First-principles data

## Sr4Cu2O7 (No. 14), temperature: 300, bands: hse06, doping: 20
Boltzmann transport at a constant relaxation time (r²SCAN's bands fitted to HSE06's, with spin-orbit coupling) results
thermopower at 300 K for electron doping of 10²⁰ cm⁻³ within the constant scattering time approximation: -277 uV/K
n-type conductivity mass at 300 K and a doping level of 10²⁰ cm⁻³: 3.48 mₑ
n-type Fermi surface complexity factor N_v*K* at 10²⁰ cm⁻³ and 300 K: 1.2
maximum n-type power factor at 300 K (τ = 10 fs): 7.9 μW/(cm K²)
n-type PF_max (best axis, 300 K, τ = 10 fs): 10.9 μW/(cm K²)
peak σS² along the most favorable axis relative to σS² along the least favorable axis at equal n-type doping (300 K): 2.6